Crystal	Space group	Case	Method	Remark	Result
KNaSn2Cl6	R3	neutral K-on-Sn antisite (6-fold site), 30-atom cell	DFT (LDA)	doubtful: the moment doesn't fit the electron count, so bands are partly filled on this k-mesh	net spin moment of the cell 0.556 μB; largest spin moment on one atom 0.174 μB
RbGeVCl6	P312, no. 149	neutral Cl self-interstitial, 27-atom cell	DFT (r2SCAN)	-	net spin moment of the cell 5 μB; largest spin moment on one atom 1.689 μB
TiBr2	C2/m, no. 12	neutral Ti self-interstitial, 36-atom cell	HSE06+D3(BJ)	-	net spin moment of the cell 4 μB; largest spin moment on one atom 1.621 μB
InGa4Al2As7	R3m	neutral As vacancy (site 3 of 7), 42-atom cell	hybrid DFT (HSE06)	doubtful	net spin moment of the cell 0.500 μB; largest spin moment on one atom 0.056 μB
ordered ZnS0.25Se0.75	P-4m2, no. 115	As substitutional on Se (site 2 of 2), 1 in 12	BLYP+U	doubtful	net spin moment of the cell 0.293 μB; largest spin moment on one atom 0.088 μB
Ga4In3P3As4	R3m, no. 160	neutral In vacancy defect (next to 4 P), 42-atom cell	DFT (r2SCAN)	doubtful: the moment doesn't fit the electron count, so bands are partly filled on this k-mesh	net spin moment of the cell 2.111 μB; largest spin moment on one atom 0.448 μB
andalusite (Al2SiO5)	-	Bi substitutional on Si, 1 in 4	DFT (r2SCAN)	-	net spin moment of the cell 1 μB; largest spin moment on one atom 0.215 μB
stannite SnHgCu2S4	-	Ni substitutional on Cu, 1 in 8	DFT (PBEsol)	doubtful: the moment doesn't fit the electron count, so bands are partly filled on this k-mesh	net spin moment of the cell 0.849 μB; largest spin moment on one atom 0.517 μB
TaRb2FrTe4	I-42m, no. 121	neutral Ta vacancy defect, 32-atom cell	DFT (r2SCAN)	-	net spin moment of the cell 3 μB; largest spin moment on one atom 0.481 μB
CaSrPI	R3m, no. 160	La substitutional on Ca, 1 in 7	DD-RSH-CAM	doubtful	net spin moment of the cell 0.250 μB; largest spin moment on one atom 0.035 μB
BiScS3	P21/m, no. 11	P substitutional on S (next to 3 Bi), 1 in 24	DFT (r2SCAN)	-	net spin moment of the cell 1 μB; largest spin moment on one atom 0.516 μB
WSnAl2O8	Cm, no. 8	neutral Al vacancy defect (site 2 of 2), 36-atom cell	DFT (PBEsol)	doubtful	net spin moment of the cell 3 μB